PtS2, free-standing 2D crystal / LDA / CBM depth below vacuum: 4.8 eV
cubic perovskite KMnF3 / r²SCAN / arithmetic mean of the Voigt and Reuss shear moduli: 31.45 GPa / E_VRH: 82.39 GPa / largest on-site spin moment: 4.186 Bohr magnetons / νH: 0.310 / polycrystalline P-wave velocity: 5.756 km s⁻¹ / speed of sound (shear waves, polycrystal): 3.022 km s⁻¹ [experiment: shear modulus 30.96 GPa (cubic perovskite, 298 K, Hill average of single-crystal elastic constants, ultrasonic pulse), ordered moment 5 μB (perovskite, for Mn), Poisson's ratio 0.294 (perovskite, single crystal, 298 K, Hill average of single-crystal constants, ultrasonic pulse), longitudinal speed of sound 5.581 km/s (perovskite, single crystal, 298 K, Hill average of single-crystal constants, ultrasonic pulse), transverse speed of sound 3.014 km/s (perovskite, single crystal, 298 K, Hill average of single-crystal constants, ultrasonic pulse)]